Calculated properties

- BiMn2O5 (Pbam), at 600 K: r2SCAN+U lattice thermal conductivity 2.9 W/(m K), isotopically pure lattice thermal conductivity 2.9 W/(m K), lattice thermal conductivity in 100 nm grains 2.4 W/(m K), lattice thermal diffusivity 0.87 mm²/s, isochoric heat capacity 3.29 MJ/(m³ K), heat capacity weighted anharmonic linewidth percent of frequency 3.1
- ScNaGe2O6 (C2/c, no. 15), at T = 300 K: DFT (r2SCAN) frequency below which heat is carried in 100 nm grains (50%) 78 cm-1, frequency below which heat is carried in 100 nm grains (90%) 311 cm-1
- orthorhombic BaCoOS (Cmcm, #63): hybrid DFT (HSE06) electronic permittivity 5.05, refractive index 2.25, birefringence 0.121, reflectance below the gap 0.147, electronic polarisability 10.5 Å³ per formula unit
- Mg2InVN4 (Pmn21): hybrid DFT (HSE06) electronic permittivity 5.50, refractive index 2.34, birefringence 0.247, reflectance below the gap 0.162, electronic polarisability 14.7 Å³ per formula unit
- cubic CsLiMoO<sub>4</sub>: DFT (r2SCAN) (remark: signs depend on the cell's orientation) second-harmonic coefficient (d14) -1.36 pm/V
- tetragonal Ag<sub>2</sub>AlSbTe<sub>4</sub> (I-4, #82): r2SCAN+rVV10 computed least direct gap 1.08 eV, computed band gap with spin-orbit coupling 0.66 eV
- Ba2Cu2O5 (Pna21): DFT (r2SCAN) mean on site force constant (Ba) 97 N/m, mean on site force constant (Cu) 417 N/m, mean on site force constant (O) 182 N/m
- AlSb (F-43m), holes: HSE06 + spin-orbit coupling highest power factor over relaxation time (300 K) 5.5 ×10¹⁰ W/(m K² s), highest power factor over relaxation time (600 K) 18 ×10¹⁰ W/(m K² s), highest power factor over relaxation time (900 K) 38 ×10¹⁰ W/(m K² s)
- Ba3HfZr2O9 (P-3m1): DFT (r2SCAN) vibrational free energy (50 K) 52 meV/atom, vibrational free energy (100 K) 49 meV/atom, vibrational free energy (200 K) 36 meV/atom, vibrational free energy (298 K) 13 meV/atom, vibrational free energy (600 K) -94 meV/atom, vibrational free energy (1000 K) -293 meV/atom
- 4H-ZnSe (P63mc), at 300 K: DFT (r2SCAN) lattice thermal conductivity 15 W/(m K), isotopically pure lattice thermal conductivity 16 W/(m K), lattice thermal conductivity in 100 nm grains 7.0 W/(m K), lattice thermal diffusivity 8.9 mm²/s, isochoric heat capacity 1.73 MJ/(m³ K), heat capacity weighted anharmonic linewidth percent of frequency 0.95; vs measured: ZnSe (F-43m): thermal conductivity 18 W/(m K) (300 K, CVD material)
- monoclinic CoTeO<sub>4</sub> (P2/m, #10), at a temperature of 300 K: r2SCAN+U+rVV10 median speed (heat carriers along the worst direction) 1.3 km/s, median lifetime (heat carriers along the worst direction) 23 ps
- monoclinic Li<sub>4</sub>Ca<sub>3</sub>Si<sub>2</sub>N<sub>6</sub> (C2/m, #12): DFT (r2SCAN) mean phonon frequency (Li) 459 cm-1, mean phonon frequency (Ca) 200 cm-1, mean phonon frequency (Si) 509 cm-1, mean phonon frequency (N) 506 cm-1
- hexagonal ordered MoTe<sub>1.5</sub>Se<sub>0.5</sub> (P-6m2, #187), at a temperature of 300 K: r2SCAN+rVV10 lattice thermal conductivity 20 W/(m K), isotopically pure lattice thermal conductivity 22 W/(m K), lattice thermal conductivity in 100 nm grains 9.4 W/(m K), lattice thermal diffusivity 13 mm²/s, isochoric heat capacity 1.60 MJ/(m³ K), heat capacity weighted anharmonic linewidth percent of frequency 0.39
- trigonal ZrRuI<sub>6</sub> (P31m, #157): r2SCAN+rVV10 rms displacement at 298 K (Zr, c) 0.114 Å, rms displacement at 298 K (Zr, perpendicular to c) 0.129 Å, rms displacement at 298 K (Ru, c) 0.112 Å, rms displacement at 298 K (Ru, perpendicular to c) 0.121 Å, rms displacement at 298 K (I, c) 0.129 Å, rms displacement at 298 K (I, perpendicular to c) 0.157 Å
- monoclinic Ba<sub>3</sub>MnSb<sub>2</sub>O<sub>9</sub> (C2/c, #15): r2SCAN+U rms displacement at 298 K (Ba, a) 0.089 Å, rms displacement at 298 K (Ba, b) 0.088 Å, rms displacement at 298 K (Ba, c) 0.100 Å, rms displacement at 298 K (Mn, a) 0.074 Å, rms displacement at 298 K (Mn, b) 0.074 Å, rms displacement at 298 K (Mn, c) 0.072 Å
- rhombohedral CoSn(BO<sub>3</sub>)<sub>2</sub> (R-3, #148): r2SCAN+U rms displacement along one axis at 298 K (Co) 0.067 Å, rms displacement along one axis at 298 K (Sn) 0.057 Å, rms displacement along one axis at 298 K (B) 0.066 Å, rms displacement along one axis at 298 K (O) 0.073 Å